| Compound | Case | Theory | Remark | Built-in potential at zero displacement field (top minus bottom electron barrier) [V] |
|---|---|---|---|---|
| short-circuited W(110)/Hf0.5Zr0.5O2(001)/W(110) capacitor with a polar Pca2_1 film | 8 cation planes thick, ordered alloy, bcc W strained to fit the film, abrupt single-domain model, polarization counted from cubic fluorite, with 1/2 O added and 1/2 H added for each outermost cation at its top interface | RPBE on r2SCAN+rVV10 geometries | not checked against measurements; such voltages were far off in lab checks, mostly with the wrong sign | -0.11 |